Computed values

HfCl4(ads) on clean Al(111), adsorbed without dissociation, 0.91/nm²; r2SCAN+rVV10 (remark: this method missed its lab check); binding energy to the surface (negative if bound): -0.88 eV
interstitial Mo in amorphous TiO2, midgap Fermi level; PBEsol on r2SCAN geometries (remark: not checked against measurements; a learned potential made the glass); thermodynamically stable charge state: 6 e
diamond cubic Si (Fd-3m), interstitial C next to interstitial N, charge -1, atom: N with 3 Si at 1.71 to 1.78 Å, part of the defect; r2SCAN ΔSCF (remark: such values missed their lab check; one k-point can split like atoms by about 0.3 eV); N 1s XPS chemical shift vs. N on the Si site (q = -1): -0.68 eV; initial-state N 1s binding-energy shift with respect to the N_Si defect with charge -1: -1.11 eV; core-hole screening contribution to the N 1s binding-energy shift with respect to substitutional N_Si with charge -1: 0.43 eV
non-crystalline InGaZnO4 formed by cooling at 3 kelvin per picosecond, In atom (with a share of the trapped electrons; neighbours O at 2.11, 2.21 and 2.39 Å; nearest metal Ga at 2.97 Å; 1.5 Å from the defect) at an O vacancy (charge 0; the missing O was bonded to 1 In, 1 Ga and 2 Zn; nearest metals In at 1.5 Å, Ga at 1.8 Å, Zn at 2.2 Å, Zn at 2.7 Å and Ga at 3.5 Å); r2SCAN ΔSCF (remark: not checked against measurements; a learned potential made the glass; includes a lasting rearrangement of the glass); In 3d XPS binding energy shift vs. the mean over In atoms in the defect-free film: -0.29 eV
nickel silicide (Ni2Si) (Pnma, no. 62), F interstitial migration, along [010], where transport is fastest, 1 bar F2 atmosphere, treated as an ideal dilute solution without compound formation; RPBE + harmonic transition-state theory on rescaled r2SCAN geometries and vibrations (remark: not checked against measurements); common logarithm of the permeability coefficient in atoms per metre per second at 100 °C: -3.5; common logarithm of the permeability coefficient in atoms per metre per second at 400 °C: 5.9; common logarithm of the permeability coefficient in atoms per metre per second at 800 °C: 10.3
reaction 6 Zn(C2H5)2(g) + 2 MoOF4(g) → Mo(s) + MoO2F2(g) + 6 Zn(C2H5)F(g) + 3 C2H4(g) + 3 C2H6(g); rev-vdW-DF2 (remark: this method missed its lab check, putting depositions too far uphill); reaction energy (electronic): -0.60 eV; Gibbs free energy of reaction at 200 °C and 1 bar partial pressure of each gas: -4.14 eV; Gibbs free energy of reaction at 300 °C and 1 bar partial pressure of each gas: -4.83 eV; Gibbs free energy of reaction at 400 °C and 1 bar partial pressure of each gas: -5.51 eV
gaseous SiCl(NMe2)2, name: chlorobis(dimethylamido)silicon; binary-encounter-Bethe (BEB) theory on Hartree-Fock orbitals with an ωB97M-V threshold (remark: not checked against measurements); peak electron-impact TICS: 21.2 Å²; electron kinetic energy at the ionisation cross-section peak (E_peak): 74 eV
amorphous multicomponent oxide with In, Ga and Zn cations in a mole ratio of 5:1:6, O atom (bonded to 2 In and 1 Ga; 3.01 Å from the defect) at an O vacancy holding two H (charge 0; as two H on metals; the missing O was bonded to 1 In, 1 Ga and 1 Zn; nearest metals Zn at 1.9 Å, Ga at 1.9 Å, In at 2.3 Å, Zn at 3.4 Å and Zn at 3.5 Å); DFT (r2SCAN) (remark: such values missed their lab check; a learned potential made the glass); oxygen-17 quadrupolar coupling C_Q: -4.40 MHz; quadrupolar asymmetry parameter ηQ: 0.89
4H-SiC (P6_3mc, no. 186), point defect Li_Si, substitutional site 2a, coordination number 4 with C ligands, mean bond length at the site 1.88 Å; r2SCAN with HSE06 band edges (remark: such peaks were too low in GaN); vertical emission energy for radiative hole capture by the -2 state: 1.52 eV
atomic O adsorbed on Ru(0001) precovered with 10.1 O per nm², 1.59 nm² cell; r2SCAN+rVV10//rev-vdW-DF2 (remark: the same calculation in rev-vdW-DF2 missed its lab check on clean surfaces; the clean surface's cell may differ in width); ΔE_ads relative to the clean surface (positive = weaker adsorption): 0.82 eV
wurtzite AlN (P63mc), Ti on Al's site, charge +1, no free-carrier scattering, 1e20 defects/cm³, averaged over directions; PBEsol (partly with r2SCAN force constants) + T-matrix and Boltzmann transport (remark: the same calculation in r2SCAN missed its lab check on dopants that give free carriers); κL (300 K, defect mass perturbation only): 236 W/mK
zinc oxide (ZnO), N_O–N_O center, charge +1, spin 1/2, about C1 symmetry, nucleus: Zn with 3 O at 1.92 to 1.93 Å and 1 N at 2.11 Å, 2.82 Å from the atom with the most spin; DD-PBE0 on HSE06 geometries (remark: this charge is never the stable one; the isotropic part lacks core polarization); isotropic part of the zinc-67 hyperfine coupling: 26.6 MHz; axial hyperfine parameter b(⁶⁷Zn) (where A∥ = a + 2b): 3.12 MHz
In2S3 (monolayer, structure type α-In2Se3), subjected to +2% biaxial strain, after structural optimization of a polar input geometry, tetracoordinate metal beneath hexacoordinate metal; r2SCAN+rVV10 (remark: not checked against measurements); cell parameter a: 3.947 angstrom; vertical distance between the topmost and bottommost atoms: 6.26 angstrom; height of the middle anion above the metals' mean: 0.390 Å; 2D electric polarization along the upward surface normal: -14.15 pC/m; electrostatic potential step ΔV (upper minus lower vacuum): -1.598 V; mean in-plane 2D stress (positive if tensile): 2.24 N/m
hydroxylated monoclinic ZrO2(-111), with 4.5 bridging OH per nm², reaction O-H* + MoO2Cl2 → O-MoO2Cl* + HCl at a full inhibitor layer of bis(dimethylamino)dimethylsilane (bound by SiMe2(NMe2)2 + H* → SiC4H12N* + C2H7N; 2.3 per nm²), less one molecule per cell,, 1.33 nm² cell, gas at 10 Pa; transition-state theory on optB88-vdW//r2SCAN+rVV10 (remark: not checked against measurements; from a constrained structure, not a true saddle; the true top may be higher; with estimated vibrations); log10 of net reaction events per site per second at 250 °C, disregarding competing reactions: 4.2; log10 of net reaction events per site per second at 400 °C, disregarding competing reactions: 4.2; log10 of net reaction events per site per second at 550 °C, disregarding competing reactions: 4.1
aqueous etching reaction in which HF acts with H3PO4 to split the Si–N bond of SiF3-NHSiH3 (a model cluster for Si3N4), with 3 extra waters treated explicitly, 1 mol L⁻¹ preassembled etchant, via an associative path other than the lowest path identified; ωB97M-V/C-PCM//B3LYP-D4 (remark: this method missed its lab check; rough, as a constrained structure stands in for a saddle; the vibrations don't confirm a saddle; ωB97M-V's Si-N barriers are far below those from measured etch rates); ΔG‡ at 25 °C (maximum rise in G from the reactants or any prior minimum): 56.7 kJ/mol
MoSi2 (I4/mmm), free-standing 0.82 nm diameter [110] nanowire, 18 atoms per repeat, as Mo6Si12; DFT (r2SCAN) (remark: not checked against measurements; magnetic here, unlike the bulk, perhaps spuriously); formation energy per atom relative to the parent bulk crystal at 0 K: 0.865 eV atom⁻¹; excess energy per unit nominal surface area at 0 K: 2.13 J m-2
ring opening of SiH2(SiH2)5 (an amorphous Si cluster model) by OH⁻ in aqueous solution at the Si-Si bond of SiH2-SiH2, with 3 extra explicit water molecules and 1 M etchant, via an associative route; LC-ωPBE-D3(BJ)/SMD//B3LYP-D4 (remark: this method missed its lab check); Gibbs free energy change from the separated reactants to the product complex at 25 °C: -42.0 kJ/mol
OH⁻ attack on Si(GeH3)(OH)2–H (molecular model of SiGe) in water with rupture of the Si–H bond, with 3 extra explicit water molecules and 1 M etchant, via an associative route; ωB97M-V/C-PCM//B3LYP-D4 (remark: this method missed its lab check); free energy of the pre-reaction complex with respect to the isolated reactants at 25 °C: -15.1 kJ/mol; Gibbs free energy change at 25 °C from the separated reactants to transition state 1 (Si-O bond-forming step): 26.7 kJ/mol; free energy ΔG of the reaction intermediate referenced to infinitely separated reactants (adduct, 25 °C): -7.3 kJ/mol; relative Gibbs energy of TS2 (Si-H cleavage and H transfer, 25 °C, separated reactants = 0): 26.9 kJ/mol; Gibbs free energy change from the separated reactants to the product complex at 25 °C: -105.5 kJ/mol
Ti(CH2) on the silicon-terminated (021) surface of C49-phase TiSi2 (lattice parameters a < c < b); rev-vdW-DF2; smallest bond length between Ti of the adsorbate and Si of the surface: 2.39 angstrom; shortest adsorbate-surface Ti-Ti bond length: 2.90 angstrom; smallest bond length between C of the adsorbate and Si of the surface: 1.88 angstrom; smallest bond length between C of the adsorbate and Ti of the surface: 2.42 angstrom; r(Ti–C) within the adsorbate: 2.14 angstrom; d_max(C-H) within the adsorbate: 1.15 angstrom
the reaction CFCOH* → CFCO* + H* on Cu(111); optB88-vdW//rev-vdW-DF2 (remark: the same calculation in rev-vdW-DF2 missed its lab check); ETS − EIS, with the adsorbed reactant as initial state: 1.47 eV; TS energy vs. gas-phase reactant: -1.16 eV
methylated amorphous SiO2 (a model of SiOCH), with 2.8 Si-CH3 and 1.4 OH per nm², reaction OH* + APTES → C9H22NO3Si* + H2O (APTES = (3-aminopropyl)triethoxysilane), 1.45 nm² cell, gas at 10 Pa; transition-state theory on HSE06-D3(BJ)//r2SCAN+rVV10 (remark: r2SCAN+rVV10 missed its lab check on sticking probabilities; one patch of a glass that a learned potential made; the slab may have a lower form; with estimated vibrations); base-10 logarithm of the unimolecular rate constant from the adsorbed state in s⁻¹ at 250 °C: -4.9
Ga-site-doped GaN (P63mc, [Sn]/([Sn]+[Ga]) = 2.78%, N_Sn = 1.2×10²¹ cm⁻³), neutral dopants arranged periodically, fixed undoped r2SCAN cell, without spin-orbit interaction; DFT (r2SCAN) (remark: not checked against measurements); rms electron–impurity matrix element times supercell volume at momentum transfer 0.61 Å⁻¹, 1.21 eV from the band edge: 140 eV Å³
monoclinic (P21/c) HfO2 where Y and Sc occupy 3.12% and 3.12% of the cation sites and compensating vacancies occupy 1.56% of the O sites, no applied stress, one SQS realization with cell contents Hf30YScO63; hybrid DFT (HSE06) (remark: not checked against measurements); ε∞ (mean): 4.21
tetragonal (P42/nmc) ZrO2 doped with Al on 6.25% of the cation sites, with compensating vacancies on 1.56% and uncompensated vacancies on 1.56% of the O sites, no applied stress, one SQS realization with cell contents Zr30Al2O62; r2SCAN+rVV10 (remark: not checked against measurements); shortest edge length of the pseudo-cubic unit cell: 5.057 angstrom; intermediate pseudo-cubic cell parameter: 5.060 angstrom; longest pseudocubic lattice constant: 5.180 angstrom
amorphous In-Zn-O with In:Zn = 1:1, Zn atom (neighbours O at 1.89, 2.00, 2.05 and 2.06 Å; nearest metal In at 2.77 Å; 2.06 Å from the defect) at an O vacancy (charge +1; the missing O was bonded to 2 In and 1 Zn; nearest metals In at 2.0 Å, Zn at 2.1 Å, In at 2.3 Å, In at 3.1 Å and Zn at 3.8 Å); DFT (r2SCAN) (remark: a learned potential made the glass; it may ionize in a larger cell; this form is never the stable one in HSE06); spin-up minus spin-down s-electron count in the atomic PAW sphere: 0.000 electrons; spin-up minus spin-down p occupancy of the atom's PAW sphere: 0.001 electrons; d contribution to the atomic spin moment inside the PAW sphere: 0.008 electrons
gaseous Ta(NtBu)(NEt2)2, name: (tert-butylimido)bis(diethylamido)tantalum; ωB97X-D3(BJ); shortest distance from the central tantalum atom to a ligand nitrogen atom: 1.774 angstrom; longest center-to-ligand Ta–N distance: 2.004 angstrom; smallest N–Ta–N bond angle: 112 °; widest N–Ta–N angle: 127 °
gas-phase reaction e + BHFCl → BHCl + F⁺ + 2e; PBE0-D3(BJ)//ωB97X-D3(BJ) (remark: not checked against measurements); thermodynamic threshold (T = 0 K): 24.47 eV
clean (0001) facet of α-phase Al2O3, ordered monolayer of the thiol C6H6S (R-SH → RS* + H*, R = phenyl, H* on a surface anion); r2SCAN+rVV10 on rev-vdW-DF2 geometries (remark: this kind of calculation missed its lab check); grafting density giving the lowest per-molecule energy (of 2.56, 3.41 and 5.11): 2.56 molecules/nm²
bare Ir(111), C atom (in C4MoO4; bonded to O and Mo, and to Ir of the surface) of reacted Mo(CO)6 (split into C4MoO4 (on Ir) and 2 × CO (on Ir)), coverage 0.98 per nm²; PBEsol ΔSCF on r2SCAN+rVV10 geometries (remark: not checked against measurements; other products may be lower); C 1s core-level shift (work function of the adsorbate-free surface added) with respect to C bound to O and Mo in gaseous molybdenum hexacarbonyl: -2.26 eV
a-SiC:H (42 at.% H, Si40C44H60), reaction Si-H + H2 → Si-H + H2 of one molecule with one Si-H bond, one representative 1.5 Å bond, attacked Si coordinated by 1 H and 3 C, leaving H by 1 Si; rev-vdW-DF2 on r2SCAN+rVV10 geometries (remark: barely checked against measurements; the glass is a bond-switching model; other bonds change too; probably about 0.2 eV too low, to judge by coupled cluster on molecules); ETS (vs. free gas + empty glass): 2.57 eV; barrier to reaction from the molecule's energetically most favourable state beside the bond: 2.06 eV
amorphous Ga-Zn-O with Ga:Zn = 5:1, O atom (bonded to 3 Ga; 2.60 Å from the defect) at an O vacancy holding one H (charge +1; as H on metal; the missing O was bonded to 3 Ga; nearest metals Ga at 1.8 Å, Ga at 2.2 Å, Ga at 2.4 Å, Ga at 3.3 Å and Ga at 3.5 Å); DFT (r2SCAN) (remark: not checked against measurements; a learned potential made the glass; without the cell's charged background, about 0.2 eV higher per unit of positive charge; with the core hole its sign may differ); O 1s BE shift (initial state only) vs. mean O BE of the defect-free film: 0.07 eV; change in the atom's initial-state O 1s binding energy on introducing the defect: 0.10 eV
Zn/Ta co-substituted wurtzite AlN with cation-site fractions of 16.7% Zn and 8.33% Ta, fully relaxed, one Al36Zn8Ta4N48 SQS, lowest unconstrained polarization switching pathway found for 48 f.u.; DFT (r2SCAN) (remark: not checked against measurements); energy barrier for polarization reversal: 78.7 meV per formula unit